Calculated properties

Formula & Symmetry & Method & Result \\
\hline
NaTlO2 & R-3m & G0W0@r2SCAN & bandgap calculated with G0W0 1.91 eV \\
Mg2VRh5B2 & P4/mbm & r2SCAN+rVV10 & formation energy -0.57 eV per atom \\
Bi$_7$Al$_{16}$NbSe$_{32}$ & I4 & DFT (r2SCAN) & incompressibility 23 GPa \\
Ba3Hf2O7 & I4/mmm & r2SCAN+U & volume per atom 15.8 A^3/atom \\